compound; space group; case; method; remark; result
MgO; -; oxygen-site vacancy neighboring scandium substituting for magnesium, charge 0, spin 1/2, about C2v symmetry, nucleus: O with 5 Mg at 2.03 to 2.14 Å and 1 Sc at 2.21 Å, 2.21 Å from the atom with the most spin, mean of 2 alike; DD-PBE0 on HSE06 geometries; -; "¹⁷O A_iso -7.72 MHz; A_dip(¹⁷O) (A∥ = A_iso + 2A_dip) -5.54 MHz; ¹⁷O quadrupole coupling constant -0.75 MHz; N↑ − N↓ in the atom's Voronoi cell 0.045 electrons"
Ti(CH3)Cl3 + HCOOH → Ti(HCOO)(CH3)Cl2 + HCl (gas-phase protonolysis); -; -; collision-limit rate theory on r2SCAN-D4//ωB97X-D3(BJ); "the same calculation in ωB97M-V missed its lab check on rates; no saddle was found, and the real rate may be far lower; a second search found a slower path, over a saddle"; "base-10 logarithm of an upper limit to the limiting high-pressure rate constant k_∞ in cm³ molecule⁻¹ s⁻¹ at 100 °C -12.5; base-10 logarithm of an upper limit to the limiting high-pressure rate constant k_∞ in cm³ molecule⁻¹ s⁻¹ at 200 °C -12.0; base-10 logarithm of an upper limit to the limiting high-pressure rate constant k_∞ in cm³ molecule⁻¹ s⁻¹ at 300 °C -11.6; base-10 logarithm of an upper limit to the limiting high-pressure rate constant k_∞ in cm³ molecule⁻¹ s⁻¹ at 400 °C -11.4"
bare monoclinic HfO2(001); -; C atom (bonded to H, O and 2 C) of intact adsorbed iPrOH, coverage 0.95 per nm²; PBEsol ΔSCF on r2SCAN+rVV10 geometries; "its lab check passed, but had no case like this; the surface is metastable, as it has a lower form; at best metastable, as a reacted form is lower; a bond of the surface opens"; E_B(C 1s) (adsorbate-free surface E_vac = 0, calibrated to one experimental line) 292.66 eV
SiC; No. 186; interstitial F at the core of the basal 30° Shockley partial dislocation with Si core atoms, 4H polytype, Burgers vector 1/3⟨1-100⟩, line along ⟨11-20⟩, glide plane (0001), core structure: glide set, with its core atoms paired along the line, one defect per 12.3 Å of line; HSE06 on r2SCAN geometries; the same calculation in r2SCAN missed its lab check in Si; "dislocation binding energy with the Fermi level at the middle of the band gap, positive if attractive, defect charge -1 in the bulk and +1 at the dislocation core 2.25 eV; binding energy to the dislocation in charge state +1 (positive = attractive) 3.48 eV"
Ti_Al substitutional defect at the Al3Sc(111)/Ru(0001) coincidence-lattice interface; -; interfacial solute density of one atom per 0.87 nm², 3:13 surface cells in coincidence at 16.1°, ruthenium layer strained by 2.7% and 2.7%; r²SCAN; "not checked against measurements; an idealized interface, with no sites tried inside the Ru"; solute binding energy at the most stable site relative to a substitutional site in bulk Al3Sc, negative if bound -0.42 eV
bare Ta(110) surface; -; "Cl atom (in Cl2Ti; bonded to Ti, and to 2 Ta of the surface; one of 2 alike) of the adsorbed product of the step TiCl3* → TiCl2* + Cl* (earlier: TiCl4 dissociates at its bond to Cl), adsorbate coverage of 0.81 per nm²"; RPBE ΔSCF on r2SCAN+rVV10 geometries; "not checked against measurements; may be in another magnetic state; the product may have lower forms"; Cl 2p3/2 BE shift (after adding the work function of the surface without adsorbates, reference: Cl attached to Ti in TiCl4 vapor) -1.57 eV
a-InGaZnO (In:Ga:Zn = 1:4:1); -; "Ga atom (bonded to 4 O; 3.35 Å from the defect) at an O vacancy with one H 2.0 Å away (charge -1; as H on metal; the missing O was bonded to 1 In and 2 Ga; the metals nearest to the vacant site are Ga at 1.5 Å, In at 1.6 Å, Ga at 2.3 Å, Ga at 3.3 Å and Zn at 3.6 Å)"; LAK on r2SCAN geometries; "such values missed their lab check; a learned potential made the glass; metals trap two of the electrons, and in HSE06 such forms are almost never as stable as charge +1; the sign means little, as η is near 1"; ⁷¹Ga quadrupole coupling constant (C_Q) 14.3 MHz
Si; No. 194; hexagonal-diamond structure, in tension along [10-10], other stresses relaxed; r²SCAN; -; "volumetric strain at a tensile strain of 1% 0.6 %; volumetric strain at a tensile strain of 2.5% 1.6 %; volumetric strain at a tensile strain of 5% 3.3 %; volumetric strain at a tensile strain of 7.5% 5.0 %; volumetric strain at a tensile strain of 10% 6.7 %; volumetric strain at a tensile strain of 12.5% 8.4 %"
wurtzite ZnO; P63mc; As on O's site, net spin 0 μB at charge +3 and 1 μB at charge +2; r²SCAN; "it has rearranged away from the named sites; the same atoms are lower as another defect; a lower electronic state was found; one charge is never the lowest (negative U); from an extrapolated curve; such values missed their lab check"; Franck–Condon relaxation energy in charge state +2 after a vertical transition from charge state +3 1.73 eV
IrH(CO)3 + CH3OH → IrH2(CH3O)(CO)3 (gas phase, oxidative addition); -; -; ωB97M-V//ωB97X-D3(BJ); this method missed its lab check on activation energies; Δ‡H at 298 K (singlet PES, referenced to separated reactants) 124.1 kJ mol⁻¹
SiO2-on-GaN heterostructure with (1-100) substrate orientation; -; "Ga atom (bonded to 1 O at 1.87 Å and 3 N at 1.92 to 2.07 Å; 2.7 Å from the defect's centre; 1.6 Å into the GaN from the interface) at an N vacancy with added 2 H (charge +1; 0.3 Å into the amorphous SiO2 from the interface) in a stack"; HSE06 ΔSCF; "atoms' shifts narrowly missed their lab check; one small model of the interface; atoms move off their sites; a lower structure may be missing"; Ga 2p chemical shift relative to the same atom in the absence of the defect 0.21 eV
Rh; No. 225; cleavage along a (111) plane doped with Au at Rh sites, Au areal density 4.0 nm⁻², i.e. 1 per 4 in-plane primitive cells, uncharged cell, interlayer spacing 2.19 Å at the cut; r²SCAN; r2SCAN probably overstates the clean faces' magnetism; "cleavage stress σ at an opening of 0.25 Å (unrelaxed) 25.8 GPa; cleavage stress σ at an opening of 0.45 Å (unrelaxed) 30.1 GPa; cleavage stress σ at an opening of 0.65 Å (unrelaxed) 28.0 GPa; cleavage stress σ at an opening of 0.9 Å (unrelaxed) 22.8 GPa; cleavage stress σ at an opening of 1.4 Å (unrelaxed) 12.7 GPa; cleavage stress σ at an opening of 2.2 Å (unrelaxed) 4.20 GPa"
polar orthorhombic (Pca21) Hf0.25Zr0.75O2 with Ti on 3.12% of the cation sites; -; mechanically free, single SQS configuration Zr24Hf7TiO64, uniform polarization flip, spacer layers turn polar and polar layers turn into spacers; LDA; not checked against measurements; "energy offset of the reversed-polarization state from the starting state, without dopant migration 0.8 meV per formula unit; switched charge density along c divided by two (P_s) 56.8 μC/cm2"
RuOF4 + TiCl4 → RuOClF3 + TiCl3F TS (ligand exchange, gas phase); -; singlet pathway; ωB97X-D3(BJ); -; "length of the forming Ti–F bond 2.24 Å; forming-bond Ti-F Mayer BO 0.22"
F on O's site in amorphous InGaZnO4; -; at an O site originally bonded to Ga at 1.83 Å, Zn at 1.93 Å, Zn at 1.96 Å; HSE06 (relaxed in HSE06); "a learned potential made the glass; not checked against measurements; one site in one model; includes a lasting rearrangement of the glass"; "incorporation energy of ½F2 into the O vacancy (initial charge 0, final charge +1, Fermi energy at the CBM, negative if exothermic) -4.73 eV; incorporation energy of ½F2 into the O vacancy (initial charge +2, final charge +1, Fermi energy at the CBM, negative if exothermic) -4.22 eV"
InP; -; indium-site vacancy neighboring selenium substituting for phosphorus, charge -1, spin 1/2, about Cs symmetry, nucleus: In with 4 P at 2.53 to 2.60 Å, 6.39 Å from the atom with the most spin, mean of 2 alike; DD-PBE0 on HSE06 geometries; -; N↑ − N↓ in the atom's Voronoi cell 0.007 electrons
tetrakis(dimethylamino)titanium on the bare (111) face of Pd; -; non-dissociative adsorption, θ = 0.95 nm⁻²; r2SCAN+rVV10; -; "E_def,surf 0.29 eV; distortion energy of the adsorbate, E_dist,ads 1.51 eV; interaction energy of the deformed adsorbate and surface -4.95 eV; adsorption energy contribution from nonlocal vdW correlation -1.37 eV"
bare Ir(111); -; "C atom (bonded to O and Co, and to Ir of the surface; one of 3 alike) of intact adsorbed Co(CO)3(NO), coverage 0.98 per nm²"; PBEsol ΔSCF on r2SCAN+rVV10 geometries; "not checked against measurements; at best metastable, as a reacted form is lower"; C 1s CLS with the bare substrate's work function added, vs. gaseous Co(CO)3(NO) (C site bonded to O and Co) -2.19 eV
Sb-site-doped AlSb (F-43m) with 5.4×10²⁰ Te atoms per cm³ (3.12% of that sublattice); -; periodic dopant array, charge state q = 0, cell fixed to the undoped r2SCAN+rVV10 lattice, no SOC; LAK on r2SCAN geometries; the same calculation in HSE06 missed its lab check; "optical effective mass of the undoped host in the rigid-band approximation at the same electron concentration 0.415 m₀; unscreened ħω_p (undoped host, rigid bands, same electron concentration) 1.33 eV"
hydroxylated β-Ga2O3(010), with 5.8 terminal OH and 5.8 bridging OH per nm²; -; "N atom (in C8H24N4Ta; bonded to 2 C and Ta; one of 4 alike) of the adsorbed product of the step O-H* + Ta(NMe2)5 → O-Ta(NMe2)4* + HNMe2, coverage 0.73 per nm²"; r2SCAN ΔSCF on r2SCAN+rVV10 geometries; "not checked against measurements; the product may have lower forms"; "N 1s binding energy shift with respect to N bonded to 2 C and Ta in gaseous pentakis(dimethylamido)tantalum, average of 5 such atoms -0.68 eV; initial-state term of the N 1s BE shift, ref. N bonded to 2 C and Ta in gaseous Ta(NMe2)5 (average of 5 such atoms) 0.15 eV; screening part of the nitrogen 1s chemical shift, ref. N bound to 2 C and Ta in gaseous PDMAT, averaged over 5 such atoms -0.83 eV"
OH/NH-terminated β-Si3N4(0001) (6.0 OH/nm², 6.0 NH/nm²); -; etch step (*N)2(*NH)Si(OH) + HF(g) + H2O(g) → (*N)2(*NH)SiF + H2O(g) + H2O(g) (HF replacing OH, with H2O as the proton's relay), A_cell = 1.50 nm²; HSE06-D3(BJ)//r2SCAN+rVV10; "one edge is a state of the slab's back; the surface is metastable, as it has a lower form"; "calculated HOMO–LUMO gap of the thin slab before the step, including surface states 5.02 eV; highest occupied level of the slab relative to the vacuum level before reaction -7.26 eV; slab LUMO energy vs. vacuum before the reaction step -2.24 eV; calculated thin-slab band gap including surface states after the reaction step and removal of any gaseous product 4.99 eV; E_HOMO − E_vac of the slab (after the step, any gaseous product desorbed) -7.23 eV; lowest unoccupied eigenvalue of the reacted slab, referenced to the vacuum level, with no gas-phase products present -2.23 eV"
amorphous indium gallium oxide with an atomic In:Ga ratio of 1:5; -; "O atom (bonded to 3 Ga; 3.80 Å from the defect) at an O vacancy with two H 3.9 and 4.1 Å away (charge 0; as two H on metals; the missing O was bonded to 3 Ga; the metals nearest to the vacant site are Ga at 2.1 Å, Ga at 2.1 Å, Ga at 2.8 Å, Ga at 2.9 Å and Ga at 2.9 Å)"; r²SCAN; "such values missed their lab check; a learned potential made the glass; includes a lasting rearrangement of the glass"; "¹⁷O C_Q 5.97 MHz; EFG asymmetry parameter η 0.55"
monoclinic ZrO2; P21/c; Ca on Zr's site next to Ta on Zr's site, charge 0, spin 1/2, about C1 symmetry, nucleus: Ta with 7 O at 1.85 to 2.27 Å, part of the defect, 4.4 Å from the atom with the most spin; PBEsol on HSE06 geometries; "transition-metal guests' couplings missed their lab check; this charge is never the stable one; the PAW potential made test molecules' isotropic parts too large; the isotropic part lacks core polarization"; isotropic part a_iso of the ¹⁸¹Ta hyperfine tensor -1.41 MHz
N2H4 adsorbed on F-precovered Mo(321) with 10.8 F atoms per nm²; -; slab cell with a surface area of 1.11 nm²; rev-vdW-DF2; the layer rearranges into a higher form than its reference, and a lower one may exist; "Bader charge on the adsorbate (net) 0.22 e; work function shift upon adsorption -0.72 eV; harmonic ν_max of the adsorbate 3383 cm^-1"
Ru(0001) with 0.25 ML of O in hcp hollows, (2×2); -; "band of the rock of CH3 bonded to C (mixed with the C-C stretch of CH bonded to two C and Pt; the lower in wavenumber of 2 such; one mode per cell) at the reacting site after the step Pt(MeCp)Me3 → Pt(MeCp)Me2* + Me*, 1.0 nm² per periodic cell"; PBEsol; "such values missed their lab check in r2SCAN+rVV10; the product may have lower forms"; harmonic vibrational wavenumber ν̃ 939 cm^-1
Nb3Al; No. 223; isolated [111] wire in vacuum, 0.45 nm in diameter,, 8-atom Al2Nb6 repeat unit, axial transport at 300 K; RPBE on rescaled r2SCAN geometries; "not checked against measurements; partly reconstructed from the ideal cut; functionals differ widely on its moments"; "conductance in the ballistic limit 0.997 G₀; ballistic conductance per unit cross-sectional area 0.487 ×10¹⁵ S/m²; ratio of ballistic conductance per cross-sectional area to that of the bulk 0.484; bulk-normalized conductivity (CRTA, same τ as bulk) 0.530; relative contribution of the majority spin channel to the total ballistic conductance 50 %"
TiN(001)/m-HfO2(010)/TiN(001) stack; -; "O atom (bonded to 3 Hf at 2.08 to 2.16 Å and 1 Ti at 2.23 Å; 2.9 Å from the defect's centre; 2.2 Å into the monoclinic HfO2(010) from the electrode's outer plane) at an O vacancy (2.2 Å into the monoclinic HfO2(010) from the electrode's outer plane) in a stack"; r²SCAN; "one small model of the interface; the stack has a lower, rebuilt form"; "Bader partial charge q of oxygen (ground state) -1.38 e; change in the atom's electron count on creating its core hole, for bands within about 1 eV of the Fermi level -0.01"
NiSi2; Fm-3m; randomly placed W atoms on Ni sites, 5.8 per 100 lattice sites, or 17% of the Ni sites; PBEsol; -; "density ρ 5.60 g/cm^3; volume change relative to the perfect crystal with the same number of lattice sites (uncertainty at least 0.5 percentage points) 3.5 %"
an extra Rh atom in amorphous LaAlO3; -; mean over cells' lowest sites; HSE06 on r2SCAN geometries; "not checked against measurements; a learned potential made the glass"; "(3+/2+) CTL above the VBM 1.52 eV; (2+/+) CTL above the VBM 2.19 eV; (+/-) CTL above the VBM 3.45 eV"
α-cristobalite SiO2(101) slab with a surface F density of 4.9 atoms/nm²; -; "C atom (in C2H6N; bonded to 3 H and N; one of 2 alike) of reacted ZrCp(NMe2)3 (split into C9H17FN2Zr (with F from the slab, with no bond to the surface) and C2H6N (on Si)), adsorbate coverage of 0.61 per nm²"; r2SCAN on r2SCAN+rVV10 geometries; other products may be lower; "ground-state partial charge on C from Bader analysis 0.38 e; q_Bader(C) with the core hole (hole charge included) -0.74 e; Bader electrons gained by the adsorbate upon core-hole creation (overestimates the charge transfer) 0.09; range of initial-state C 1s core-level shifts among like atoms (max − min) 0.24 eV"
ScF3(100) at its fivefold site; -; ligand transfer F* + Sn(acac)2 → acac* + SnF(acac), which hands acac to a top Sc atom (originally bonded to 5 F), 1.62 nm² slab cell; r2SCAN+rVV10; the product has a lower form; zero-point vibrational energy correction to the overall reaction energy, separated reactants to separated products 0.01 eV
W substituted at the Cu position in non-crystalline Cu50Zr50; -; avg. over sites; PBEsol on r2SCAN geometries; "not checked against measurements; a learned potential made the glass; some hops differ from the host atom's; only 1 site gave a value; sites were chosen for an easy hop of the host's atom"; attractive interaction energy with a neighbouring Cu vacancy (negative if repulsive) 0.22 eV